We ran LAK on r2SCAN geometries on a Zn atom (neighbours O at 1.93, 1.95 and 2.00 Å; H at 1.69 Å; nearest metal Zn at 3.02 Å; 1.69 Å from the defect) at interstitial H (charge 0; as H on metal; nearest metals Zn at 1.6 Å, Zn at 1.7 Å, Ga at 2.6 Å, Zn at 2.7 Å and Zn at 2.9 Å) in amorphous gallium-zinc oxide (1:2 Ga:Zn) (remark: a learned potential made the glass; the structure isn't a minimum in HSE06; this form is never the stable one in HSE06) and found that its s-projected atomic spin population (PAW sphere) is -0.004 electrons, its p-orbital spin population in the atom's PAW sphere is 0.003 electrons and its local d spin magnetization in the PAW sphere is 0.043 electrons. We ran HSE06 on r2SCAN geometries on an H atom (neighbours Zn at 1.74 Å (which has 4 O), In at 2.08 Å (5 O), In at 2.09 Å (5 O); nearest O at 2.58 and 2.72 Å) at an O vacancy holding one H (charge 0; as H on metal; the missing O was bonded to 3 In and 1 Zn; nearest metals Zn at 1.6 Å, In at 2.1 Å, In at 2.2 Å, In at 3.6 Å and In at 3.6 Å) in In-Ga-Zn oxide (amorphous, 4:1:1 metal atomic ratio) (remark: a learned potential made the glass; this form is never the stable one in HSE06) and found that its s-projected atomic spin population (PAW sphere) is 0.002 electrons. When a Ga atom (neighbours O at 1.90, 1.94, 1.95, 1.97 and 1.98 Å; nearest metal Ga at 2.76 Å; 4.47 Å from the defect) at an O vacancy (charge +1; the missing O was bonded to 3 Ga; nearest metals Ga at 1.9 Å, Ga at 2.3 Å, Ga at 2.9 Å, Ga at 3.2 Å and Ga at 3.5 Å) in amorphous Ga2O3 is calculated with LAK on r2SCAN geometries (remark: a learned potential made the glass; this form is never the stable one in HSE06), the s-projected atomic spin population (PAW sphere) is 0.001 electrons, the p-orbital spin population in the atom's PAW sphere is -0.001 electrons and the local d spin magnetization in the PAW sphere is 0.000 electrons. When a Zn atom (neighbours O at 1.94, 1.96, 1.96 and 2.03 Å; nearest metal Zn at 2.64 Å; 3.41 Å from the defect) at an O vacancy (charge +1; the missing O was bonded to 1 Ga and 2 Zn; nearest metals Ga at 1.7 Å, Zn at 1.9 Å, Zn at 2.8 Å, Ga at 3.3 Å and Zn at 3.4 Å) in In-Ga-Zn oxide (amorphous, 1:1:4 metal atomic ratio) is calculated with LAK on r2SCAN geometries (remark: a learned potential made the glass; this form is never the stable one in HSE06), the s-projected atomic spin population (PAW sphere) is -0.002 electrons, the p-orbital spin population in the atom's PAW sphere is -0.002 electrons and the local d spin magnetization in the PAW sphere is 0.000 electrons. When a Zn atom (neighbours O at 1.89, 1.93, 2.03, 2.13 and 2.34 Å; nearest metal Ga at 2.86 Å; 4.34 Å from the defect) at interstitial H (charge 0; as H on metal; nearest metals Ga at 1.9 Å, Zn at 2.6 Å, Ga at 2.7 Å, Ga at 2.8 Å and In at 2.9 Å) in In-Ga-Zn oxide (amorphous, 2:1:1 metal atomic ratio) is calculated with LAK on r2SCAN geometries (remark: a learned potential made the glass; this form is never the stable one in HSE06), the s-projected atomic spin population (PAW sphere) is -0.002 electrons, the p-orbital spin population in the atom's PAW sphere is 0.000 electrons and the local d spin magnetization in the PAW sphere is 0.008 electrons. We ran r2SCAN on an In atom (neighbours O at 2.10, 2.11, 2.17, 2.17, 2.26 and 2.29 Å; nearest metal Ga at 2.93 Å; 5.03 Å from the defect) at an O vacancy holding one H (charge 0; as H on metal; the missing O was bonded to 1 In, 1 Ga and 1 Zn; nearest metals Zn at 1.8 Å, Ga at 1.8 Å, In at 2.5 Å, Ga at 3.1 Å and Zn at 3.2 Å) in In-Ga-Zn oxide (amorphous, 1:3:2 metal atomic ratio) (remark: a learned potential made the glass; this form is never the stable one in HSE06) and found that its s-projected atomic spin population (PAW sphere) is 0.004 electrons, its p-orbital spin population in the atom's PAW sphere is 0.002 electrons and its local d spin magnetization in the PAW sphere is 0.001 electrons. When an O atom (neighbours Ga at 1.94 Å (which has 5 O), Ga at 1.97 Å (4 O), Zn at 2.09 Å (3 O), In at 2.20 Å (5 O); 2.48 Å from the defect) at an O vacancy (charge +1; the missing O was bonded to 1 Ga and 3 Zn; nearest metals Zn at 1.8 Å, Zn at 1.8 Å, Zn at 2.1 Å, Ga at 2.7 Å and In at 3.5 Å) in In-Ga-Zn oxide (amorphous, 1:2:1 metal atomic ratio) is calculated with r2SCAN (remark: a learned potential made the glass; it may ionize in a larger cell; this form is never the stable one in HSE06), the s-projected atomic spin population (PAW sphere) is 0.005 electrons and the p-orbital spin population in the atom's PAW sphere is 0.026 electrons. When a Zn atom (neighbours O at 1.94 and 2.00 Å; H at 1.55 Å; nearest metal In at 2.93 Å; 1.55 Å from the defect) at an O vacancy holding one H (charge 0; as H on metal; the missing O was bonded to 1 In, 1 Ga and 1 Zn; nearest metals Zn at 2.1 Å, Ga at 2.2 Å, In at 2.3 Å, Zn at 2.8 Å and In at 3.0 Å) in low-density non-crystalline InGaZnO4 (mass density 5.24 g/cm³) is calculated with LAK on r2SCAN geometries (remark: a learned potential made the glass; this form is never the stable one in HSE06), the s-projected atomic spin population (PAW sphere) is -0.004 electrons, the p-orbital spin population in the atom's PAW sphere is 0.005 electrons and the local d spin magnetization in the PAW sphere is 0.008 electrons. We ran LAK on r2SCAN geometries on an O atom (neighbours Ga at 1.82 Å (which has 4 O), Ga at 1.88 Å (4 O), In at 2.15 Å (4 O); 2.87 Å from the defect) at an O vacancy (charge +1; the missing O was bonded to 1 In and 3 Ga; nearest metals In at 2.0 Å, Ga at 2.1 Å, Ga at 2.2 Å, Ga at 2.4 Å and Ga at 3.1 Å) in amorphous indium-gallium oxide (1:2 In:Ga) (remark: a learned potential made the glass; this form is never the stable one in HSE06) and found that its s-projected atomic spin population (PAW sphere) is 0.012 electrons and its p-orbital spin population in the atom's PAW sphere is 0.062 electrons. We ran r2SCAN on an In atom (neighbours O at 2.08, 2.09, 2.12, 2.19 and 2.33 Å; nearest metal Ga at 3.15 Å; 2.22 Å from the defect) at an O vacancy (charge +1; the missing O was bonded to 4 In; nearest metals In at 1.9 Å, In at 2.2 Å, In at 2.3 Å, In at 2.4 Å and Ga at 3.4 Å) in In-Ga-Zn oxide (amorphous, 3:1:2 metal atomic ratio) (remark: a learned potential made the glass; it may ionize in a larger cell) and found that its s-projected atomic spin population (PAW sphere) is 0.003 electrons, its p-orbital spin population in the atom's PAW sphere is 0.001 electrons and its local d spin magnetization in the PAW sphere is 0.002 electrons. We ran LAK on r2SCAN geometries on an O atom (neighbours Ga at 1.87 Å (which has 4 O), Ga at 1.89 Å (3 O), Zn at 2.01 Å (5 O); 3.03 Å from the defect) at an O vacancy holding one H (charge 0; as H on metal; the missing O was bonded to 1 Ga and 3 Zn; nearest metals Zn at 1.7 Å, Zn at 2.0 Å, Ga at 2.2 Å, Zn at 2.7 Å and Ga at 3.3 Å) in amorphous Ga-Zn oxide (Ga:Zn = 1:1) (remark: a learned potential made the glass; this form is never the stable one in HSE06) and found that its s-projected atomic spin population (PAW sphere) is 0.011 electrons and its p-orbital spin population in the atom's PAW sphere is 0.118 electrons. When an O atom (neighbours Ga at 1.81 Å (which has 4 O), Zn at 1.92 Å (4 O), Zn at 1.98 Å (5 O); 2.43 Å from the defect) at interstitial H (charge 0; as H on metal; nearest metals Zn at 1.7 Å, Zn at 1.8 Å, Ga at 2.9 Å, Ga at 3.0 Å and In at 3.1 Å) in amorphous In-Ga-Zn oxide (In:Ga:Zn = 1:4:1) is calculated with r2SCAN (remark: a learned potential made the glass; the structure isn't a minimum in HSE06; this form is never the stable one in HSE06), the s-projected atomic spin population (PAW sphere) is 0.005 electrons and the p-orbital spin population in the atom's PAW sphere is 0.110 electrons. We ran LAK on r2SCAN geometries on a Zn atom (neighbours O at 1.90, 1.90 and 2.07 Å; nearest metal In at 2.89 Å; 2.14 Å from the defect) at an O vacancy (charge +1; the missing O was bonded to 1 In, 1 Ga and 1 Zn; nearest metals In at 1.5 Å, Zn at 2.1 Å, Zn at 2.8 Å, Ga at 3.2 Å and Ga at 3.4 Å) in In-Ga-Zn oxide (amorphous, 4:2:3 metal atomic ratio) (remark: a learned potential made the glass; this form is never the stable one in HSE06) and found that its s-projected atomic spin population (PAW sphere) is 0.011 electrons, its p-orbital spin population in the atom's PAW sphere is 0.020 electrons and its local d spin magnetization in the PAW sphere is 0.013 electrons. We ran LAK on r2SCAN geometries on a Zn atom (neighbours O at 1.93, 1.94, 1.97 and 2.33 Å; nearest metal Zn at 2.59 Å; 2.06 Å from the defect) at an O vacancy (charge +1; the missing O was bonded to 1 Ga and 3 Zn; nearest metals Ga at 1.8 Å, Zn at 2.1 Å, Zn at 2.2 Å, Zn at 2.2 Å and In at 2.9 Å) in In-Ga-Zn oxide (amorphous, 1:1:2 metal atomic ratio) (remark: a learned potential made the glass; it may ionize in a larger cell; this form is never the stable one in HSE06) and found that its s-projected atomic spin population (PAW sphere) is 0.009 electrons, its p-orbital spin population in the atom's PAW sphere is 0.010 electrons and its local d spin magnetization in the PAW sphere is 0.008 electrons. We ran HSE06 on r2SCAN geometries on a Zn atom (neighbours O at 1.87, 1.91 and 2.00 Å; H at 1.63 Å; nearest metal Zn at 2.85 Å; 1.63 Å from the defect) at interstitial H (charge 0; as H on metal; nearest metals Zn at 1.6 Å, Zn at 1.9 Å, In at 2.4 Å, Zn at 3.1 Å and Zn at 3.2 Å) in amorphous indium-zinc oxide (1:1 In:Zn) (remark: a learned potential made the glass; the structure isn't a minimum in HSE06; this form is never the stable one in HSE06) and found that its s-projected atomic spin population (PAW sphere) is -0.010 electrons, its p-orbital spin population in the atom's PAW sphere is 0.031 electrons and its local d spin magnetization in the PAW sphere is 0.071 electrons. We ran LAK on r2SCAN geometries on an In atom (neighbours O at 2.19, 2.19, 2.20, 2.21, 2.29 and 2.30 Å; nearest metal Zn at 2.85 Å; 3.41 Å from the defect) at interstitial H (charge 0; as H on metal; nearest metals Zn at 1.9 Å, Zn at 2.2 Å, Zn at 2.7 Å, Zn at 2.7 Å and Zn at 2.9 Å) in amorphous indium-zinc oxide (1:3 In:Zn) (remark: a learned potential made the glass; this form is never the stable one in HSE06) and found that its s-projected atomic spin population (PAW sphere) is -0.002 electrons, its p-orbital spin population in the atom's PAW sphere is -0.001 electrons and its local d spin magnetization in the PAW sphere is 0.000 electrons. We ran r2SCAN on an In atom (neighbours O at 2.01, 2.02, 2.11 and 2.16 Å; nearest metal Ga at 3.34 Å; 4.11 Å from the defect) at an O vacancy (charge +1; the missing O was bonded to 1 In and 2 Ga; nearest metals Ga at 1.7 Å, In at 2.1 Å, Ga at 2.3 Å, Ga at 3.2 Å and Ga at 3.7 Å) in In-Ga-Zn oxide (amorphous, 2:3:1 metal atomic ratio) (remark: a learned potential made the glass; this form is never the stable one in HSE06) and found that its s-projected atomic spin population (PAW sphere) is 0.002 electrons, its p-orbital spin population in the atom's PAW sphere is 0.001 electrons and its local d spin magnetization in the PAW sphere is 0.000 electrons. We ran LAK on r2SCAN geometries on a Zn atom (neighbours O at 1.94, 1.98, 2.10, 2.10 and 2.36 Å; nearest metal Ga at 2.81 Å; 7.09 Å from the defect) at an O vacancy holding one H (charge 0; as H on metal; the missing O was bonded to 3 Ga; nearest metals Ga at 1.7 Å, Ga at 1.8 Å, Ga at 2.4 Å, Ga at 3.4 Å and Ga at 3.7 Å) in amorphous Ga-Zn oxide (Ga:Zn = 5:1) (remark: a learned potential made the glass; this form is never the stable one in HSE06) and found that its s-projected atomic spin population (PAW sphere) is 0.002 electrons, its p-orbital spin population in the atom's PAW sphere is 0.002 electrons and its local d spin magnetization in the PAW sphere is 0.003 electrons. When an In atom (neighbours O at 2.12, 2.14, 2.22, 2.26, 2.29 and 2.40 Å; nearest metal In at 3.08 Å; 4.91 Å from the defect) at an O vacancy (charge +1; the missing O was bonded to 1 In and 2 Ga; nearest metals Ga at 1.7 Å, Ga at 1.8 Å, In at 2.5 Å, In at 3.5 Å and In at 3.8 Å) in amorphous indium-gallium oxide (1:1 In:Ga) is calculated with HSE06 on r2SCAN geometries (remark: a learned potential made the glass; this form is never the stable one in HSE06), the s-projected atomic spin population (PAW sphere) is 0.005 electrons, the p-orbital spin population in the atom's PAW sphere is 0.002 electrons and the local d spin magnetization in the PAW sphere is 0.001 electrons. When an In atom (neighbours O at 2.05, 2.07, 2.23 and 2.52 Å; nearest metal Ga at 2.96 Å; 2.4 Å from the defect) with the most spin in its sphere at an O vacancy holding one H (charge 0; as H on metal; the missing O was bonded to 2 In, 1 Ga and 1 Zn; nearest metals Ga at 1.9 Å, In at 2.4 Å, Zn at 2.5 Å, In at 2.6 Å and In at 3.6 Å) in In-Ga-Zn oxide (amorphous, 3:2:1 metal atomic ratio) is calculated with r2SCAN (remark: a learned potential made the glass; it may ionize in a larger cell; this form is never the stable one in HSE06), the s-projected atomic spin population (PAW sphere) is 0.162 electrons, the p-orbital spin population in the atom's PAW sphere is 0.100 electrons and the local d spin magnetization in the PAW sphere is 0.001 electrons. We ran r2SCAN on an In atom (neighbours O at 2.02, 2.03, 2.14 and 2.22 Å; nearest metal Zn at 2.97 Å; 2.06 Å from the defect) at an O vacancy (charge +1; the missing O was bonded to 1 In, 1 Ga and 1 Zn; nearest metals Ga at 1.7 Å, Zn at 1.9 Å, In at 2.1 Å, Zn at 3.3 Å and In at 3.4 Å) in In-Ga-Zn oxide (amorphous, 2:1:2 metal atomic ratio) (remark: a learned potential made the glass; this form is never the stable one in HSE06) and found that its s-projected atomic spin population (PAW sphere) is 0.017 electrons, its p-orbital spin population in the atom's PAW sphere is 0.023 electrons and its local d spin magnetization in the PAW sphere is 0.010 electrons. We ran LAK on r2SCAN geometries on a Zn atom (neighbours O at 1.93, 1.95 and 2.09 Å; nearest metal Ga at 2.68 Å; 4.52 Å from the defect) at an O vacancy holding one H (charge 0; as H on metal; the missing O was bonded to 1 Ga and 3 Zn; nearest metals Ga at 1.8 Å, Zn at 2.0 Å, Zn at 2.0 Å, Zn at 2.6 Å and In at 3.3 Å) in amorphous In-Ga-Zn oxide (In:Ga:Zn = 1:3:6) (remark: a learned potential made the glass; this form is never the stable one in HSE06) and found that its s-projected atomic spin population (PAW sphere) is 0.009 electrons, its p-orbital spin population in the atom's PAW sphere is 0.031 electrons and its local d spin magnetization in the PAW sphere is 0.032 electrons. We ran LAK on r2SCAN geometries on a Zn atom (neighbours O at 1.88, 1.95 and 1.96 Å; H at 1.73 Å; nearest metal Zn at 2.89 Å; 1.73 Å from the defect) at an O vacancy holding one H (charge 0; as H on metal; the missing O was bonded to 3 In; nearest metals In at 1.9 Å, In at 2.1 Å, In at 2.5 Å, Zn at 2.6 Å and In at 3.6 Å) in In-Ga-Zn oxide (amorphous, 3:1:1 metal atomic ratio) (remark: a learned potential made the glass; this form is never the stable one in HSE06) and found that its s-projected atomic spin population (PAW sphere) is 0.002 electrons, its p-orbital spin population in the atom's PAW sphere is 0.006 electrons and its local d spin magnetization in the PAW sphere is 0.006 electrons. We ran r2SCAN on an In atom (neighbours O at 2.13, 2.13, 2.14 and 2.24 Å; nearest metal Zn at 2.81 Å; 2.28 Å from the defect) with the most spin in its sphere at an O vacancy holding one H (charge 0; as H on metal; the missing O was bonded to 2 In and 1 Zn; nearest metals In at 2.3 Å, Zn at 2.5 Å, Zn at 2.6 Å, In at 2.7 Å and In at 2.8 Å) in amorphous indium-zinc oxide (1:5 In:Zn) (remark: a learned potential made the glass; the structure isn't a minimum in HSE06; this form is never the stable one in HSE06) and found that its s-projected atomic spin population (PAW sphere) is 0.078 electrons, its p-orbital spin population in the atom's PAW sphere is 0.089 electrons and its local d spin magnetization in the PAW sphere is 0.009 electrons. When an O atom (neighbours Zn at 1.98 Å (which has 4 O), Zn at 1.99 Å (5 O), Zn at 2.04 Å (4 O), In at 2.20 Å (5 O); 2.46 Å from the defect) at interstitial H (charge 0; as H on metal; nearest metals Zn at 1.7 Å, In at 2.5 Å, Zn at 3.1 Å, In at 3.1 Å and In at 3.3 Å) in In-Ga-Zn oxide (amorphous, 5:1:6 metal atomic ratio) is calculated with LAK on r2SCAN geometries (remark: a learned potential made the glass; the structure isn't a minimum in HSE06; this form is never the stable one in HSE06), the s-projected atomic spin population (PAW sphere) is 0.005 electrons and the p-orbital spin population in the atom's PAW sphere is 0.114 electrons. When a Ga atom (neighbours O at 1.82, 1.83, 1.83 and 1.85 Å; nearest metal Zn at 3.03 Å; 4.66 Å from the defect) at an O vacancy holding one H (charge 0; as H on metal; the missing O was bonded to 3 Ga; nearest metals Ga at 1.7 Å, Ga at 1.7 Å, Ga at 2.0 Å, Ga at 3.3 Å and Zn at 3.4 Å) in amorphous gallium-zinc oxide (2:1 Ga:Zn) is calculated with r2SCAN (remark: a learned potential made the glass; this form is never the stable one in HSE06), the s-projected atomic spin population (PAW sphere) is 0.002 electrons, the p-orbital spin population in the atom's PAW sphere is 0.002 electrons and the local d spin magnetization in the PAW sphere is 0.001 electrons. When a Zn atom (neighbours O at 1.94, 1.94 and 2.02 Å; nearest metal Zn at 2.72 Å; 1.81 Å from the defect) with the most spin in its sphere at an O vacancy (charge +1; the missing O was bonded to 4 Zn; nearest metals Zn at 1.8 Å, Zn at 2.0 Å, Zn at 2.2 Å, Zn at 2.7 Å and Zn at 3.6 Å) in amorphous Ga-Zn oxide (Ga:Zn = 1:5) is calculated with r2SCAN (remark: a learned potential made the glass; this form is never the stable one in HSE06), the s-projected atomic spin population (PAW sphere) is 0.047 electrons, the p-orbital spin population in the atom's PAW sphere is 0.054 electrons and the local d spin magnetization in the PAW sphere is 0.005 electrons. When an In atom (neighbours O at 2.04, 2.10, 2.12, 2.21 and 2.24 Å; nearest metal In at 3.21 Å; 3.35 Å from the defect) at an O vacancy holding two H (charge +1; as two H on metals; the missing O was bonded to 3 In and 1 Zn; nearest metals In at 2.2 Å, In at 2.2 Å, In at 2.5 Å, Zn at 2.6 Å and In at 3.3 Å) in amorphous In-Zn oxide (In:Zn = 2:1) is calculated with r2SCAN (remark: a learned potential made the glass; the structure isn't a minimum in HSE06; this form is never the stable one in HSE06), the s-projected atomic spin population (PAW sphere) is 0.000 electrons, the p-orbital spin population in the atom's PAW sphere is 0.003 electrons and the local d spin magnetization in the PAW sphere is 0.002 electrons.